Mo7N13 (R3m)
functional: r2SCAN+rVV10
density: 7.50 g/cm^3
decomposition energy ΔEd (compound minus competing phases): 34 meV per atom
cohesive energy: 5.70 eV per atom
DOS at the Fermi level: 0.05 per eV per atom

orthorhombic CdAgBa3S3F3 (#21)
functional: r2SCAN
density: 5.24 g/cm^3
decomposition energy ΔEd (compound minus competing phases): 14 meV per atom
cohesive energy: 4.51 eV per atom

monoclinic NaGaPO4F (#15)
functional: HSE06
computed E_gap: 6.3 eV

hexagonal TaHfB4 (#191)
functional: r2SCAN
volume per atom: 9 Å^3/atom